DFT results

low-density a-InGaZnO4 (ρ = 5.24 g/cm³), O atom (bonded to 1 In, 1 Ga and 1 Zn; to 1 In, 1 Ga and 2 Zn without the defect; 2.75 Å from the defect) at an O vacancy holding one H (charge -1; as H on metal; the missing O was bonded to 1 In, 2 Ga and 1 Zn; nearest metals Zn at 1.6 Å, In at 2.0 Å, Ga at 2.3 Å, In at 3.2 Å and Ga at 3.4 Å) by r2SCAN (remark: such values missed their lab check; a learned potential made the glass; it may ionize in a larger cell; metals trap two of the electrons, and in HSE06 such forms are almost never as stable as charge +1) → NQCC C_Q for ¹⁷O 5.22 MHz, quadrupolar asymmetry 0.18